First-principles data

We ran DFT-r2SCAN on a Ga atom (bonded to 4 O; 3.55 Å from the defect) at an O vacancy holding two H (charge +2; as one H on metal and a hydroxyl; the missing O was bonded to 2 Ga and 1 Zn; nearest metals Ga at 1.7 Å, Zn at 2.0 Å, Ga at 2.5 Å, Zn at 2.9 Å and Ga at 3.1 Å) in a-Ga-Zn-O (cation ratio Ga:Zn = 2:1) (remark: such values missed their lab check; a learned potential made the glass; includes a lasting rearrangement of the glass) and found that its ⁷¹Ga NMR quadrupolar coupling parameter C_Q is 9.9 MHz and its η (EFG) is 0.59.